Calculated properties

Formula & Space group & Method & Formation energy from the elements [eV atom⁻¹] \\
\hline
Zr2SnN & P63/mmc & r2SCAN & -1.2 \\